DFT results

crystal & symmetry & case & theory & isotropic ¹⁷O hyperfine coupling a [MHz] & axial ¹⁷O hyperfine coupling b (A∥ = a + 2b) [MHz] & quadrupole coupling eQVzz/h of ¹⁷O [MHz] & net spin on the atom (in its Voronoi cell) [electrons] \\
\hline
HfSiO4 & I41/amd & P on Si's site next to Y on Hf's site, charge +1, spin 1/2, about Cs symmetry, nucleus: O with 1 Si at 1.69 Å, 1 Hf at 2.25 Å and 1 Y at 2.48 Å, with the most spin & DD-PBE0 on HSE06 geometries & -46.9 & -114 & -12.7 & 0.749 \\